crystal & case & functional & remark & result \\
\hline
a single Ir adatom at an A step (with a square microfacet), with Ti in every second site of its edge, of Ir(111) & - & transition-state theory on RPBE with r²SCAN+rVV10's prefactor & the same calculation in r2SCAN+rVV10 missed its lab check on barriers; the added element's arrangement is assumed; the prefactor is assumed, and may be tenfold off & step-down rate per path via exchange with a step-edge atom at 25 °C 4.1e+09 s⁻¹; step-down rate per path via exchange with a step-edge atom at 100 °C 1.5e+10 s⁻¹; step-down rate per path via exchange with a step-edge atom at 250 °C 6.4e+10 s⁻¹ \\
amorphous Ga-Zn oxide (Ga:Zn = 2:1) & O atom (bonded to 2 Ga and 1 Zn at 1.81 to 1.99 Å) (the highest in coupling of 3 such), defect-free, quenched sample 1 & r2SCAN meta-GGA & such values missed their lab check; a learned potential made the glass & ¹⁷O C_Q 5.50 MHz; EFG asymmetry parameter η 0.15 \\